First-principles data

r2SCAN, from the Fermi surface run on HfTiB₄ in P6/mmm, #191 finished: directionally averaged Drude plasma energy = 4.18 eV
r2SCAN meta-GGA run on TbScSe₂ (112̄) in C2/m, #12 finished: work function Φ = 2.55 eV
DD-RSH-CAM run on AlVO4 in C2/m finished: theoretical band gap E_g = 5.07 eV
DFT (PBEsol) run on Ca₂Cu₃Zn₈Al₆ in R3̄m, #166 finished: modulus of rigidity = 56 GPa, modulus of elasticity = 139 GPa
HSE06 hybrid DFT run on LaTa₃O₆ in P6₃/mcm, #193 finished: electronic contribution to the dielectric constant = 7.23, minimum optical phonon frequency at q = 0 = 48 cm⁻¹, frequency of the highest optical mode at the Γ point (LO–TO splitting included) = 696 cm⁻¹
r2SCANh, of the electrons alone, at long wavelengths run on Na2BiTi2TaO3F12 in Cc finished: optical index n = 1.649, linear birefringence = 0.241
r2SCAN+U run on LiNiAsO₄ in Imma, #74 finished: incompressibility = 148 GPa
r2SCAN+rVV10 with the gap of HSE06, with independent particles run on hexagonal La₂O₂S finished: k_film(193 nm) = 1.04, refractive index n of the film at 193 nm = 2.73
r2SCAN meta-GGA run on V₃AlC₂ (202̄1) in P6₃/mmc, #194 finished: surface energy = 2.34 J/m²
r2SCAN meta-GGA run on Sc₂GaAl₅ in Pmmm, #47 finished: phonon-limited resistivity at 300 K along the most conductive direction (r2SCAN, with any spin-orbit correction) = 7.19 μΩ·cm
r2SCAN, at 300 K with vibrations run on Ra4Re6O19 in I23 finished: equilibrium volume at 300 K (r2SCAN + phonons) = 14.83 Å^3/atom
DFT (PBEsol) run on Y₄BS₃ (100) in Cmmm, #65 finished: surface energy = 0.88 J/m²